Calculated properties

| compound | symmetry | case | theory | length of the most stretched Al–Al bond at 0% shear strain [Å] | length of the most stretched Al–Al bond at 1.4% shear strain [Å] | length of the most stretched Al–Al bond at 3.5% shear strain [Å] | length of the most stretched Al–Al bond at 7% shear strain [Å] | length of the most stretched Al–Al bond at 10.5% shear strain [Å] | length of the most stretched Al–Al bond at 14% shear strain [Å] |
|---|---|---|---|---|---|---|---|---|---|
| Al3Sc | Pm-3m | L1₂ structure, shear on (001) along [110], all other stresses relaxed | DFT-r2SCAN | 2.887 | 2.902 | 2.925 | 2.968 | 3.016 | 3.069 |